{"formula": "SnS2", "case": "neutral Sn vacancy (VSn) in a sheet, 36-atom supercell", "xc": "PBE", "ionization energy [eV]": 6.29}
{"formula": "In2Al5AsSb4P2", "sg": "Cm", "xc": "LDA", "electron effective mass [electron masses]": 0.09}
{"formula": "α-Sn", "sg": "Fd-3m", "case": "(110) surface, 11.8 Å film, hydrogen-capped", "xc": "r2SCAN+SOC", "electron affinity [eV]": 4.31}
{"formula": "ordered In0.5Ga0.5Se", "sg": "P3m1", "case": "ultrathin sheet, 4L", "xc": "PBE+D3(BJ)", "remark": "doubtful", "ionization energy [eV]": 5.59}
{"formula": "TiNiCu", "sg": "I4mm", "case": "neutral Ni vacancy (VNi), 27-atom supercell", "xc": "PBE", "mean outward shift of the defect site's first shell of neighbours [Å]": -0.018, "largest shift of a host atom [Å]": 0.035}
{"formula": "Al5P2As3", "sg": "I-4m2", "case": "(100) surface, 4.0 Å film", "xc": "r2SCAN+rVV10", "ionization energy [eV]": 5.95}
{"formula": "MgZnIn4S8", "sg": "F-43m", "xc": "HSE06", "remark": "doubtful: it includes the strain energy of another functional's geometry", "energy of mixing from MgIn2S4 and ZnIn2S4 in the Fd-3m structure [meV/atom]": 1.554}
{"formula": "TiMoCN", "sg": "P3m1", "case": "B at the C position (BC) (site 2 of 2), 1-in-8 replacement", "xc": "PET-MAD-S 1.6 (machine-learned potential)", "substitution energy [eV]": 0.70}
{"formula": "Al2PAs", "sg": "P-3m1", "case": "Ge substituting for Al (site 2 of 5), 1 in 24", "xc": "PBE", "density of states within about 0.4 eV of the Fermi level [states/eV per atom]": 0.221}
{"formula": "BaPtZnGa", "sg": "R3m", "xc": "LDA", "density of states within about 0.2 eV of the Fermi level [states/eV per atom]": 0.493, "mean Fermi velocity [10⁵ m/s]": 5.491}
{"formula": "InGa2ScN4", "sg": "P-42m", "xc": "PBEsol", "lattice constant a [Å]": 4.660, "lattice constant c [Å]": 4.798, "density [g/cm³]": 5.661, "mean distance to the nearest neighbour [Å]": 2.006, "mean distance from In to its 4 nearest neighbours [Å]": 2.141}
{"formula": "Al3GaN4", "sg": "Pm-3m", "case": "neutral Al vacancy, 32-atom cell", "xc": "PBEsol", "remark": "doubtful: the moment doesn't fit the electron count, so bands are partly filled on this k-mesh", "net spin moment of the cell [μB]": 0.699, "largest spin moment on one atom [μB]": 0.040}
{"formula": "GeBiSbTe4", "sg": "R3m", "xc": "rev-vdW-DF2", "lattice constant a [Å]": 4.322, "lattice constant c [Å]": 41.34, "density [g/cm³]": 6.808, "mean distance to the nearest neighbour [Å]": 3.023, "mean spacing of the layers [Å]": 13.78}
{"formula": "ordered NiGe0.5Si0.5(0 0 1) slab", "sg": "P2_1", "case": "4.6 Å thick film", "xc": "PBE", "remark": "doubtful: it includes the strain energy of another functional's geometry", "surface energy [J/m²]": 0.56}
{"formula": "alpha-La2S3(0 1 0) slab", "case": "6.1 Å thick film", "xc": "HSE06@PBE", "calculated band gap [eV]": 2.99, "experiment": "bulk La2S3 (phase not stated): band gap 2.77 eV"}
{"formula": "GdB12(0 0 1) slab", "sg": "Fm-3m", "case": "11.2 Å thick film", "xc": "PBEsol", "magnetic moment [μB per atom]": 0.54}
{"formula": "MnAu4(1 1 0) slab", "sg": "I4/m", "case": "13.6 Å thick film", "xc": "PBEsol", "density of states within about 0.2 eV of the Fermi level [states/eV per atom]": 0.390, "spin polarisation near the Fermi level [%]": -23.02, "largest spin moment on one atom [μB]": 3.959}
{"formula": "Ga2Al4AsP2Sb3", "sg": "Pm", "xc": "PBEsol", "volume [Å³ per atom]": 24.8}
{"formula": "Na3Ag2Cl5(11-20) slab", "sg": "R-3m", "case": "6.1 Å thick film", "xc": "PBE", "ionization energy [eV]": 5.32}
{"formula": "PdNiSi2", "sg": "Pmm2", "xc": "PBEsol", "lowest optical phonon at the zone centre (negative if imaginary) [cm⁻¹]": 151.7}
{"formula": "cuprite (Cu2O)", "case": "(1 1 1) surface, 9.8 Å thick film", "xc": "PBEsol", "surface energy [J/m²]": 0.90}
{"formula": "ordered Cs0.25K0.75Cl(11-20) slab", "sg": "R-3m", "case": "4.6 Å thick film", "xc": "WC", "electron affinity [eV]": 0.51}
{"formula": "Cs2Pt3S4", "sg": "Fmmm", "xc": "PBE", "formation energy [eV per atom]": -0.76}
{"formula": "AuBi2(1 1 1) slab", "sg": "Fm-3m", "case": "16.4 Å thick film", "xc": "PW91", "remark": "doubtful: it includes the strain energy of another functional's geometry", "surface energy [J/m²]": 0.39}
{"formula": "Cs2SnI6 double perovskite(1 1 1) slab", "case": "7.0 Å thick film", "xc": "PBE0@PBE", "calculated band gap [eV]": 2.19}
{"formula": "Ca3MnO4", "sg": "C2/m", "case": "biaxial ε_∥ = +0.5% in (010) ∥ {110}_cubic", "xc": "PBEsol", "calculated widest gap near the Fermi level [eV]": 1.041, "calculated gap between filled and empty levels [eV]": 1.041}
{"formula": "CuAu-ordered GaP0.5As0.5", "case": "neutral As vacancy (VAs), biaxially strained by +1% in the (001) plane, cell of 32 atoms", "xc": "PBE", "mean outward shift of the defect site's first shell of neighbours [Å]": -0.248, "largest shift of a host atom [Å]": 0.324}
{"formula": "In2GaAlO6(11-20) slab", "sg": "R-3", "case": "10.5 Å thick film", "xc": "PBEsol", "electron affinity [eV]": 5.19}
{"formula": "YNbO4", "sg": "P2/c", "case": "(001) surface, 13.1 Å film", "xc": "PBEsol", "electron affinity [eV]": 3.87}
{"formula": "TiSiGe", "sg": "Fdd2", "xc": "PBE", "density of states within about 0.2 eV of the Fermi level [states/eV per atom]": 0.359}
{"formula": "AlGaAs2", "sg": "I-4m2", "case": "Hg substituting for Al, 1 in 8", "xc": "PBE", "lattice constant a [Å]": 8.142, "lattice constant c [Å]": 11.63, "mean distance from the doped site to its 4 nearest neighbours [Å]": 2.634, "change in volume per atom [%]": 1.340}
{"formula": "Lu3YO6", "sg": "Pm", "xc": "PBEsol", "density [g/cm³]": 9.290, "mean distance to the nearest neighbour [Å]": 2.210, "lattice constant a [Å]": 5.728, "lattice constant b [Å]": 3.576, "lattice constant c [Å]": 6.195, "β of the conventional cell [°]": 90.01}